Calculated properties

## amorphous Ga-Zn oxide (Ga:Zn = 2:1), Ga atom (bonded to 5 O; 3.87 Å from the defect) at an O vacancy with one H 3.5 Å away (charge -1; as H on metal; the missing O was bonded to 2 Ga and 1 Zn; the metals nearest to the vacant site are Ga at 1.3 Å, Ga at 1.8 Å, Zn at 2.1 Å, Ga at 3.2 Å and Ga at 3.5 Å)
r²SCAN results
remark: such values missed their lab check; a learned potential made the glass; metals trap two of the electrons
quadrupole coupling C_Q of ⁷¹Ga: 20.5 MHz
field-gradient asymmetry η: 0.39

## amorphous gallium zinc oxide with an atomic Ga:Zn ratio of 1:2, Ga atom (bonded to 4 O; 1.92 Å from the defect) at an O vacancy (charge +2; the missing O was bonded to 1 Ga and 2 Zn; nearest metals Ga at 1.9 Å, Zn at 2.6 Å, Zn at 3.0 Å, Ga at 3.0 Å and Zn at 3.6 Å)
HSE06 on r2SCAN geometries results
remark: such values missed their lab check; a learned potential made the glass
quadrupole coupling C_Q of ⁷¹Ga: 26.2 MHz

## a-InGaZnO (In:Ga:Zn = 2:3:1), Ga atom (bonded to 4 O; 3.14 Å from the defect) at an O vacancy holding two H (charge 0; as two H on metals; the missing O was bonded to 1 In and 2 Ga; nearest metals Ga at 1.8 Å, In at 2.2 Å, Ga at 2.4 Å, Ga at 3.4 Å and Ga at 3.8 Å)
LAK on r2SCAN geometries results
remark: such values missed their lab check; a learned potential made the glass
quadrupole coupling C_Q of ⁷¹Ga: 9.1 MHz

## a-InGaZnO (In:Ga:Zn = 1:3:2), Ga atom (bonded to 4 O at 1.82 to 1.89 Å) (the lower in coupling of 2 such), undefected host, quenched structure no. 8
r²SCAN results
remark: such values missed their lab check; a learned potential made the glass; the sign means little, as η is near 1
quadrupole coupling C_Q of ⁷¹Ga: -21.4 MHz
field-gradient asymmetry η: 0.96

## amorphous In-Ga oxide (In:Ga = 1:5), Ga atom (bonded to 5 O; 3.23 Å from the defect) at an O vacancy holding one H (charge -1; as H on metal; the missing O was bonded to 1 In and 2 Ga; nearest metals Ga at 1.3 Å, Ga at 1.8 Å, In at 2.4 Å, Ga at 3.1 Å and Ga at 3.6 Å)
r²SCAN results
remark: such values missed their lab check; a learned potential made the glass; the structure isn't a minimum in HSE06; it may ionize in a larger cell; metals trap two of the electrons, and in HSE06 such forms are almost never as stable as charge +1
quadrupole coupling C_Q of ⁷¹Ga: -12.4 MHz
field-gradient asymmetry η: 0.60

## amorphous In-Ga-Zn oxide (In:Ga:Zn = 1:4:1), Ga atom (neighbours O at 1.81, 1.85 and 1.86 Å; H at 1.62 Å; nearest metal Ga at 2.95 Å; 1.62 Å from the defect) at an O vacancy holding two H (charge 0; as two H on metals; the missing O was bonded to 3 Ga and 1 Zn; nearest metals Ga at 1.7 Å, Ga at 2.0 Å, Ga at 2.4 Å, Zn at 2.7 Å and Ga at 3.5 Å)
HSE06 on r2SCAN geometries results
remark: such values missed their lab check; a learned potential made the glass
quadrupole coupling C_Q of ⁷¹Ga: -17.8 MHz
field-gradient asymmetry η: 0.64

## amorphous Ga-Zn oxide (Ga:Zn = 5:1), Ga atom (bonded to 4 O; 3.70 Å from the defect) at an O vacancy holding one H (charge +1; as H on metal; the missing O was bonded to 3 Ga; nearest metals Ga at 1.8 Å, Ga at 2.3 Å, Ga at 3.1 Å, Zn at 3.1 Å and Ga at 3.5 Å)
r²SCAN results
remark: such values missed their lab check; a learned potential made the glass
quadrupole coupling C_Q of ⁷¹Ga: -18.4 MHz
field-gradient asymmetry η: 0.35

## amorphous gallium zinc oxide with an atomic Ga:Zn ratio of 1:1, Ga atom (bonded to 4 O; 3.75 Å from the defect) at an O vacancy holding one H (charge -1; as H on metal; the missing O was bonded to 2 Ga and 2 Zn; nearest metals Ga at 1.1 Å, Ga at 1.7 Å, Zn at 2.3 Å, Zn at 2.4 Å and Zn at 3.5 Å)
r²SCAN results
remark: such values missed their lab check; a learned potential made the glass; metals trap two of the electrons
quadrupole coupling C_Q of ⁷¹Ga: 22.3 MHz
field-gradient asymmetry η: 0.54

## amorphous indium gallium oxide with an atomic In:Ga ratio of 1:1, Ga atom (bonded to 4 O; 3.56 Å from the defect) at an O vacancy with one H 3.2 Å away (charge -1; as H on metal; the missing O was bonded to 3 In and 1 Ga; the metals nearest to the vacant site are Ga at 1.7 Å, In at 1.8 Å, In at 2.5 Å, Ga at 3.6 Å and Ga at 3.7 Å)
LAK on r2SCAN geometries results
remark: such values missed their lab check; a learned potential made the glass; metals trap two of the electrons, and in HSE06 such forms are almost never as stable as charge +1
quadrupole coupling C_Q of ⁷¹Ga: 10.5 MHz

## amorphous InGaZnO4 cooled from the melt at 3 K/ps, Ga atom (bonded to 5 O at 1.85 to 2.03 Å) (the lower in coupling of 2 such), undefected host, quenched structure no. 6
r²SCAN results
remark: such values missed their lab check; a learned potential made the glass
quadrupole coupling C_Q of ⁷¹Ga: -17.2 MHz
field-gradient asymmetry η: 0.64

## amorphous In-Ga oxide (In:Ga = 3:1), Ga atom (bonded to 4 O; 3.61 Å from the defect) at an O vacancy (charge 0; the missing O was bonded to 3 In; nearest metals In at 1.6 Å, In at 1.8 Å, In at 2.3 Å, Ga at 3.6 Å and In at 3.8 Å)
HSE06 on r2SCAN geometries results
remark: such values missed their lab check; a learned potential made the glass
quadrupole coupling C_Q of ⁷¹Ga: -9.7 MHz

## Ga2O3 in the amorphous phase, Ga atom (bonded to 5 O; to 4 O without the defect; 3.53 Å from the defect) at interstitial H (charge -1; as H on metal; nearest metals Ga at 1.5 Å, Ga at 2.4 Å, Ga at 3.1 Å, Ga at 3.2 Å and Ga at 3.3 Å)
LAK on r2SCAN geometries results
remark: such values missed their lab check; a learned potential made the glass; usually not the lowest form at this charge
quadrupole coupling C_Q of ⁷¹Ga: -14.5 MHz

## a-InGaZnO (In:Ga:Zn = 1:1:2), Ga atom (bonded to 4 O; 3.49 Å from the defect) at an O vacancy (charge +2; the missing O was bonded to 1 Ga and 2 Zn; nearest metals Zn at 2.4 Å, Zn at 2.5 Å, Ga at 3.0 Å, Zn at 3.1 Å and Ga at 3.3 Å)
LAK on r2SCAN geometries results
remark: such values missed their lab check; a learned potential made the glass
quadrupole coupling C_Q of ⁷¹Ga: 19.1 MHz

## a-InGaZnO (In:Ga:Zn = 5:1:3), Ga atom (bonded to 4 O; 2.62 Å from the defect) at interstitial H (charge -1; as a hydroxyl; nearest metals Zn at 2.6 Å, In at 2.6 Å, Ga at 2.6 Å, Zn at 2.6 Å and Ga at 2.7 Å)
HSE06 on r2SCAN geometries results
remark: such values missed their lab check; a learned potential made the glass; it may ionize in a larger cell; metals trap two of the electrons, and in HSE06 such forms are almost never as stable as charge +1; includes a lasting rearrangement of the glass
quadrupole coupling C_Q of ⁷¹Ga: 10.6 MHz

## a-InGaZnO (In:Ga:Zn = 1:2:1), Ga atom (bonded to 4 O; 3.58 Å from the defect) at an O vacancy with one H 2.3 Å away (charge -1; as H on metal; the missing O was bonded to 1 In, 2 Ga and 1 Zn; the metals nearest to the vacant site are Ga at 1.6 Å, In at 1.7 Å, Ga at 2.5 Å, Zn at 2.6 Å and In at 3.7 Å)
LAK on r2SCAN geometries results
remark: such values missed their lab check; a learned potential made the glass; metals trap two of the electrons, and in HSE06 such forms are almost never as stable as charge +1
quadrupole coupling C_Q of ⁷¹Ga: 23.7 MHz

## amorphous gallium zinc oxide with an atomic Ga:Zn ratio of 1:5, Ga atom (neighbours O at 1.83, 1.85 and 1.90 Å; H at 1.65 Å; nearest metal Ga at 3.09 Å; 1.65 Å from the defect) at an O vacancy holding one H (charge +1; as H on metal; the missing O was bonded to 1 Ga and 2 Zn; nearest metals Ga at 1.8 Å, Zn at 1.9 Å, Zn at 2.4 Å, Zn at 3.3 Å and Zn at 3.6 Å)
HSE06 on r2SCAN geometries results
remark: such values missed their lab check; a learned potential made the glass
quadrupole coupling C_Q of ⁷¹Ga: -8.3 MHz
field-gradient asymmetry η: 0.84

## a-InGaZnO (In:Ga:Zn = 3:2:1), Ga atom (bonded to 4 O; 2.80 Å from the defect) at an O vacancy holding one H (charge +1; as H on metal; the missing O was bonded to 1 In, 2 Ga and 1 Zn; nearest metals Ga at 1.8 Å, In at 2.0 Å, Ga at 2.6 Å, Zn at 3.1 Å and Ga at 3.2 Å)
r²SCAN results
remark: such values missed their lab check; a learned potential made the glass
quadrupole coupling C_Q of ⁷¹Ga: 9.0 MHz
field-gradient asymmetry η: 0.20

## amorphous In-Ga-Zn oxide (In:Ga:Zn = 1:3:6), Ga atom (bonded to 4 O at 1.81 to 1.86 Å), defect-free, quenched sample 7
r²SCAN results
remark: such values missed their lab check; a learned potential made the glass
quadrupole coupling C_Q of ⁷¹Ga: -12.9 MHz
field-gradient asymmetry η: 0.24

## amorphous indium gallium oxide with an atomic In:Ga ratio of 1:2, Ga atom (neighbours O at 1.78, 1.79, 1.83 and 1.93 Å; nearest metal In at 3.02 Å; 2.43 Å from the defect) at interstitial H (charge +1; as a hydroxyl; nearest metals Ga at 2.2 Å, Ga at 2.4 Å, Ga at 2.7 Å, Ga at 2.7 Å and Ga at 2.8 Å)
r²SCAN results
remark: such values missed their lab check; a learned potential made the glass; includes a lasting rearrangement of the glass
quadrupole coupling C_Q of ⁷¹Ga: 29.7 MHz
field-gradient asymmetry η: 0.17

## a-InGaZnO (In:Ga:Zn = 2:1:3), Ga atom (bonded to 4 O; 3.58 Å from the defect) at an O vacancy (charge 0; the missing O was bonded to 1 Ga and 3 Zn; nearest metals Ga at 1.6 Å, Zn at 1.7 Å, Zn at 1.9 Å, Zn at 2.4 Å and Zn at 3.4 Å)
HSE06 on r2SCAN geometries results
remark: such values missed their lab check; a learned potential made the glass
quadrupole coupling C_Q of ⁷¹Ga: 5.4 MHz

## a-InGaZnO (In:Ga:Zn = 3:1:1), Ga atom (bonded to 4 O at 1.81 to 1.86 Å), undefected host, quenched structure no. 6
r²SCAN results
remark: such values missed their lab check; a learned potential made the glass
quadrupole coupling C_Q of ⁷¹Ga: 15.7 MHz
field-gradient asymmetry η: 0.65

## a-InGaZnO (In:Ga:Zn = 4:1:1), Ga atom (bonded to 4 O at 1.84 to 1.90 Å), undefected host, quenched structure no. 6
HSE06 on r2SCAN geometries results
remark: such values missed their lab check; a learned potential made the glass
quadrupole coupling C_Q of ⁷¹Ga: 18.4 MHz

## amorphous indium gallium oxide with an atomic In:Ga ratio of 2:1, Ga atom (neighbours O at 1.83, 1.86, 1.87 and 1.89 Å; nearest metal Ga at 3.07 Å; 1.77 Å from the defect) at an O vacancy (charge +2; the missing O was bonded to 3 In and 1 Ga; nearest metals Ga at 1.8 Å, In at 2.1 Å, In at 2.1 Å, In at 2.6 Å and Ga at 3.8 Å)
LAK on r2SCAN geometries results
remark: such values missed their lab check; a learned potential made the glass; includes a lasting rearrangement of the glass
quadrupole coupling C_Q of ⁷¹Ga: -17.8 MHz
field-gradient asymmetry η: 0.84